DFT results

According to vdW-DF3-opt2, NiSiZr4 (space group #97) has a density of states within about 0.2 eV of the Fermi energy of 1.123 states/eV per atom.

According to mBEEF, AuCu3 (space group #194) (fixed PdCu3 cell) has a density of states within about 0.2 eV of the Fermi energy of 0.302 states/eV per atom.

At the r2SCAN meta-GGA level, LiNi5 (space group #123) shows a density of states within about 0.2 eV of the Fermi energy of 0.978 states/eV per atom, a spin polarisation near the Fermi level of -72.25 % and a largest local spin magnetic moment μ_spin of 0.788 Bohr magnetons.

At the DFT-LDA level, Cs2F6NaZn (space group #225) (remark: doubtful: the average over energy may be far from the value at the Fermi level itself, and can even change the other way) shows a density of states within about 0.2 eV of the Fermi energy of 0.966 states/eV per atom.

According to rSCAN, CdRhNiHg (space group F-43m) (on the lattice of CdRhNiIn) has a density of states within about 0.2 eV of the Fermi energy of 0.280 states/eV per atom, an average electron speed at the Fermi level of 6.350 10⁵ m/s and a largest local spin magnetic moment μ_spin of 0.000 Bohr magnetons.

At the DFT (PBEsol) level, MgZrRh (space group P4/nmm) shows a density of states within about 0.2 eV of the Fermi energy of 0.546 states/eV per atom, a Hill-averaged shear modulus GH of 55.16 GPa, a Young's modulus (Voigt–Reuss–Hill average) of 137.2 GPa, a C11 of 179.2 GPa, a C12 of 80.16 GPa and a C13 of 58.04 GPa.

According to mBEEF, Au3Cu2In (space group #187) (remark: doubtful) has a density of states within about 0.2 eV of the Fermi energy of 0.256 states/eV per atom.

At the r2SCAN meta-GGA level, Ti4Zn3 (space group P6/mmm) shows a density of states within about 0.2 eV of the Fermi energy of 1.164 states/eV per atom.

At the rMS-RPBEl level, 1T-TiSe2 (space group P-3m1) (+1.5% shear strain between [1-100] and [0001]) shows a density of states within about 0.2 eV of the Fermi energy of 0.243 states/eV per atom and an average electron speed at the Fermi level of 3.399 10⁵ m/s.

At the LAK level, WMoRu4Cu2 (space group Amm2) shows a density of states within about 0.2 eV of the Fermi energy of 0.845 states/eV per atom.

At the MS-B86bl level, TiCuZnSn (space group Pmmm) shows a density of states within about 0.2 eV of the Fermi energy of 0.415 states/eV per atom and an average electron speed at the Fermi level of 4.919 10⁵ m/s.

At the HSE06 hybrid DFT level, SrCaAu2Ga2 (space group P-3m1) (-1.5% uniaxial strain along [1-100]) shows a density of states within about 0.2 eV of the Fermi energy of 0.444 states/eV per atom, a total energy per atom referenced to zero strain of 1.326 meV atom⁻¹ and a uniaxial stress (tension positive) of -1.331 GPa.